First-principles data

near-interface O vacancy in interface model 2 of SiO₂ on Si(001), 0.2 Å into the amorphous SiO2 from interface 1, at a site bonded to 2 Si by r²SCAN (remark: one site in one model; one charge is only metastable; the same calculation in HSE06 missed its lab check) => transition level above valence band of Si (+1/0) -2.26 eV
N vacancy with added 2 F near the interface of Si3N4 on Si(001), 0.1 Å into the Si from interface 1 by r²SCAN (remark: one site in one model; the same calculation in HSE06 missed its lab check) => transition level above valence band of Si (+1/0) 0.40 eV
interstitial H near the interface of HfO₂/SiO₂ on Si(001), 0.2 Å into the amorphous SiO2 from interface 1, the upper (001) face of Si against SiO2, bonded to 2 Si at charge +1, bonded to 1 Si at charge -1 by HISS (remark: one site in one model; its depth differs with its charge; the same calculation in HSE06 missed its lab check) => transition level above valence band of Si (+1/-1) 0.96 eV
interstitial H near the interface of Si4O5N2 on Si(001), 0.9 Å into the Si from interface 1, bonded to 1 N at charge +1, bonded to 1 Si at charge -1 by HSE (remark: one site in one model; one charge is only metastable; a lower state of another sort isn't counted; its depth differs with its charge; this method missed its lab check) => transition level above valence band of Si (+1/0) 1.76 eV, transition level below conduction band of Si (+1/0) -0.63 eV, transition level above valence band of amorphous Si4O5N2 (+1/0) 4.25 eV, transition level below conduction band of amorphous Si4O5N2 (+1/0) 1.75 eV